Simulation summary

Formula  System  Functional  Remark  Transition-state interatomic distance of the Mg–N bond made in the reaction [Å]  Transition-state interatomic distance of the C–H bond made in the reaction [Å]  TS bond length r(Mg–C), shortest of 5 bonds broken in the reaction [Å]  Length of the longest of 5 scissile Mg–C bonds in the TS geometry [Å]  Transition-state interatomic distance of the N–H bond broken in the reaction [Å]  Lower bound on the imaginary vibrational wavenumber of the transition state [cm^-1]
H-terminated Al₀.₂₅Ga₀.₇₅N(0001) apart from the reaction site  reaction Mg(C5H5)2(g) + NH2* → NH(MgC5H5)* + C5H6(g) (exchange with a surface group; the two bonds swap partners) at a surface Ga atom, fractional H surface coverage 0.75, Ga-H at a neighbouring site, slab supercell with 1.04 nm² surface area per side  r²SCAN+rVV10  one random arrangement of the alloy; the saddle covers only a later part of the step; the surface rearranged as it relaxed  2.01  1.25  3.24  4.33  1.66  599